Computed values

compound & symmetry & case & method & remark & result \\
\hline
wurtzite GaN with Li on 12.5% of the cation sites and Ta on 12.5% of the cation sites & - & stress-free, one quasi-random Ga36Li6Ta6N48 cell, single domain & HSE06 & the same calculation in r2SCAN+rVV10 missed its lab check; functionals disagree widely & piezoelectric coefficient d$_{33}$ -0.9 pm/V; d$_{33,f}$ with in-plane substrate clamping, along c -1.75 pm/V \\
amorphous In-Zn oxide (In:Zn = 1:1) & - & O atom (bonded to 3 In and 1 Zn; 3.58 Å from the defect) at interstitial H (charge -1; as a hydroxyl; nearest metals In at 2.6 Å, In at 2.6 Å, Zn at 2.7 Å, In at 2.7 Å and In at 2.9 Å) & r²SCAN & not checked against measurements; a learned potential made the glass; it may ionize in a larger cell; metals trap two of the electrons, and in HSE06 such forms are almost never as stable as charge +1; without the cell's charged background, about 0.2 eV higher per unit of positive charge; with the core hole its sign may differ & initial-state O 1s core-level shift (CLS) from the mean O binding energy in the defect-free film 0.33 eV; initial-state O 1s core-level binding energy shift relative to the same atom in the defect-free structure -0.02 eV \\
the reaction Al(Me-amd)I2* → AlI2* + Me-amd* on Al/Co-terminated CoAl(110) & - & Me-amd: N,N'-dimethylacetamidinate & r2SCAN+rVV10//rev-vdW-DF2 & the same calculation in rev-vdW-DF2 missed its lab check; the energy of spin polarization is rev-vdW-DF2's; close to its periodic image, so may depend on the cell's size; only an estimate, as no saddle converged; the slab's lower magnetic state isn't used; further bonds break past the saddle & apparent activation barrier, referenced to the gas-phase reactant -1.01 eV \\
first transition structure for hydrolytic Si–O bond scission aided by NH$_{3}$ in Si(OSiH$_{3}$)$_{2}$F-OSiH$_{3}$ (a molecular model of SiO$_{2}$) in aqueous medium & - & 3 further explicit waters, etchant at 1 mol/L, associative path; at this point: Si-O forms and H transfer & ωB97M-V/SMD//B3LYP-D4 & - & Wiberg bond order between the central Si and the leaving O 0.70; intrinsic atomic orbital (IAO) charge on the Si center 1.95 e; IAO partial charge of the leaving oxygen atom -1.00 e; Wiberg index of the developing Si···O bond 0.18 \\
transformation of H$_{3}$PO$_{4}$ + Ga(OH)$_{2}$(PH$_{2}$)(H$_{2}$O) into P(O)(OH)$_{2}$(OGa(OH)$_{2}$(H$_{2}$O)) + PH$_{3}$ with H2O as the solvent & - & 1 mol dm⁻³ in pure water, undissociated forms, no explicit solvent & ωB97M-V/C-PCM//B3LYP-D4 & checked against only a few measurements & change in Gibbs energy on reaction at 25 °C -61.3 kJ mol⁻¹ \\
hexagonal elemental ruthenium (Ru) & P6$_{3}$/mmc & (0001) cleavage through a layer of substitutional Mg on Ru sites, Mg coverage 3.95 atoms nm⁻² or 1 per 4 primitive 1×1 cells, no net cell charge, cleavage through a 2.13 Å interlayer gap & r²SCAN & - & traction at a rigid opening displacement of 0.25 Å 28.0 GPa; traction at a rigid opening displacement of 0.45 Å 33.9 GPa; traction at a rigid opening displacement of 0.54 Å 34.4 GPa; traction at a rigid opening displacement of 0.65 Å 33.9 GPa; traction at a rigid opening displacement of 0.9 Å 30.0 GPa; traction at a rigid opening displacement of 1.4 Å 18.9 GPa \\
beta-Si3N4 & P63/m & Sb on N's site, charge -3, spin 1/2, on the N site with 3 Si at a mean 1.74 Å, about C1 symmetry, nucleus: Si with 3 N at 1.78 to 1.84 Å and 1 Sb at 2.49 Å, 2.49 Å from the atom with the most spin & DD-PBE0 on HSE06 geometries & this charge is never the stable one & Voronoi spin population of the atom 0.150 electrons \\
SiO$_{2}$ on strained Si$_{0.5}$Ge$_{0.5}$(001), lattice-matched in-plane to Si & - & Si dangling bond (backed by two Si and one Ge, a centre of the Pb family) near the interface, 0.9 Å into the Si0.5Ge0.5 from interface 1, total charge +1, reaction: Si-H + H on an anion → bare Si + H2 & HSE06 & one path at one site in one model; the reactants have a lower arrangement; this method missed its lab check & initial-state energy relative to an isolated neutral dangling bond, gas-phase H$_{2}$ and a hole at the valence-band maximum of Si$_{0.5}$Ge$_{0.5}$ 0.00 eV \\
gaseous TaOI2 & - & name: diiodooxotantalum & CCSD(T)//ωB97X-D3(BJ) & not checked against measurements & vertical ionization potential 8.45 eV; AIE 8.16 eV \\
parallel bilayer of ZrSe2 on GaSe midway between AbbA BcA and AbbA CaB stacking & - & stacking notation starts at the bottom, capitals mark anions, common in-plane lattice imposed on the layers & HSE06-D3(BJ) on r2SCAN+rVV10 geometries & not checked against measurements & ΔV (top vacuum − bottom vacuum) -35.8 mV \\
amorphous oxide of In and Ga in the atomic ratio 1:2 & - & metal atom (of those within 4 Å) whose 1s level changes most at interstitial H (charge +1) & r2SCAN ΔSCF & not checked against measurements; a learned potential made the glass; without the cell's charged background, about 0.2 eV higher per unit of positive charge; some sites include a lasting rearrangement of the glass & site-averaged Ga 2p CLS (7 Ga sites, site BE minus mean Ga BE in the defect-free film) 0.18 eV; lowest Ga 2p chemical shift from the mean gallium binding energy in the defect-free film (7 sites where the atom is gallium) -0.15 eV; shift in Ga 2p core-electron binding energy (ΔCEBE) from the Ga average of the film without defects, maximum of 7 gallium sites 0.43 eV \\
SiMe3(NHSiMe3) adsorbed on bare NiSi(010), in the setting Pnma, whose b is the shortest axis & - & molecular adsorption, coverage 0.44 nm⁻² & r2SCAN+rVV10 & the thin slab distorts; the surface is metastable, as it has a lower form; at best metastable, as a reacted form is lower in r2SCAN+rVV10 & min. d(N–Si), adsorbate N to surface Si 2.03 Å; largest change in d(Si–N) from the free to the adsorbed molecule 0.136 Å; largest change in d(Si–C) from the free to the adsorbed molecule -0.022 Å; largest change in d(N–H) from the free to the adsorbed molecule 0.019 Å \\
monoclinic Al$_{8}$Mo$_{3}$ & C2/m & off-center substitutional C at the Mo site, 2a sublattice of Mo, cell setting with β = 101° & PBEsol + defect scattering theory & not checked against measurements; only the initial slope, as a whole at.% may add far less; another form has nearly the same energy; may not be converged with the cell's size & Δρ$_{0}$,avg/c in the dilute limit 5370 μΩ cm per at.% \\
Cl on O's site in amorphous InGaZnO4 of low density (5.53 g/cm³) & - & - & HSE06 & a learned potential made the glass; not checked against measurements; some of its traps are shallow in r2SCAN, and may ionise in a larger cell & standard deviation among sites of the thermodynamic charge transition level (+1/-1) 0.11 eV \\
the gas-phase dissociative ionization e⁻ + GaF → Ga + F⁺ + 2 e⁻ & - & - & ωB97M-V//ωB97X-D3(BJ) & not checked against measurements & thermochemical threshold at 0 K 23.39 eV \\
gas-phase dissociation AlCl(OSiMe3) → Al(OSiMe3) + Cl & - & - & B2GP-PLYP-D3(BJ)//ωB97X-D3(BJ) & not checked against measurements & 0 K bond dissociation energy 2.99 eV \\
gaseous GaOI & - & name: iodooxogallium & ωB97X-D3(BJ) & - & charge on the Ga atom from Hirshfeld population analysis (HPA) 0.52 e; charge on the O atom from Hirshfeld population analysis (HPA) -0.51 e; charge on the I atom from Hirshfeld population analysis (HPA) -0.02 e \\
acid dissociation [Cu(NH$_{3}$)$_{2}$(H$_{2}$O)$_{4}$]²⁺ ⇌ [Cu(NH$_{3}$)$_{2}$(OH)(H$_{2}$O)$_{2}$]⁺ + H$_{2}$O + H⁺ in water & - & - & r2SCAN-D4/SMD//B3LYP-D4 with 12 explicit outer waters & the same calculation in ωB97M-V/SMD missed its lab check; the method's mean absolute error on like measurements is 2.6 log units & dissociation constant (pKa, 25 °C) 4.6 \\
a-Si$_{2}$N$_{2}$O with mixed termination (1.7 NH$_{2}$ + 3.4 OH + 3.4 NH per nm²) & - & reaction N-H* + MoOCl4 → N-MoOCl3* + HCl, 1.18 nm² supercell & r2SCAN+rVV10 & its edge-sharing tetrahedra may be unusually reactive; one patch of a glass that a learned potential made; other bonds change too; the slab has a lower form & d_Mo-N (new bond, product state) 1.95 Å \\
bare AlN(10-10) & - & band of the Al-O stretch of O bonded to Al and Mo (mixed with the Mo-O stretch of O bonded to Al and Mo; motion of the slab's own bonds; one mode per cell) at the reacting site after the step MoO2Cl2 → MoO2Cl* + Cl*, cell area 0.9 nm² & PBEsol & the product may have lower forms & ω$_{harm}$ 651 cm-1 \\
electron-impact ion-pair formation from gas-phase InF(NH$_{2}$)$_{2}$ giving In(NH$_{2}$)$_{2}$⁺ and F⁻ & - & - & B2GP-PLYP-D3(BJ)//ωB97X-D3(BJ) & not checked against measurements & thermochemical threshold at 0 K 8.16 eV \\
amorphous 3:1:2 indium-gallium-zinc oxide & - & Ga atom (bonded to 4 O; 3.27 Å from the defect) at an O vacancy holding two H (charge 0; as two H on metals; the missing O was bonded to 2 In and 1 Ga; nearest metals Ga at 1.8 Å, In at 2.1 Å, In at 2.4 Å, Ga at 3.4 Å and Zn at 3.5 Å) & LAK on r2SCAN geometries & such values missed their lab check; a learned potential made the glass & ⁷¹Ga quadrupole coupling constant (C_Q) -17.5 MHz \\
clean copper (111) surface & - & reaction H2 → H* + H* (dissociative adsorption), 0.88 nm² surface cell & rev-vdW-DF2//r2SCAN+rVV10 & r2SCAN+rVV10 missed its lab check on barriers & energy barrier measured from the adsorbed state 0.56 eV; ΔE‡ measured from the infinitely separated reactants 0.53 eV; reverse barrier 0.58 eV; max(E$_{j}$ − E$_{i}$) over all states i and later states j of the reaction path 0.56 eV \\
W(110) (clean surface) & - & bis(cyclopentadienyl)dimethylhafnium adsorbed on a full inhibitor layer of (dimethylamino)trimethylsilane (bound by SiMe3(NMe2) → SiC5H14N* + ½ H2; 2.0 per nm²), 1.48 nm² supercell & transition-state theory on r2SCAN+rVV10 & not checked against measurements; with estimated vibrations & Arrhenius activation energy of molecular desorption at 250 °C 0.54 eV; lg(A/s⁻¹) for desorption of the undissociated molecule, T = 250 °C 17.8; log10 of the rate coefficient for molecular desorption in s⁻¹ at 150 °C 11.3; log10 of the rate coefficient for molecular desorption in s⁻¹ at 250 °C 12.6 \\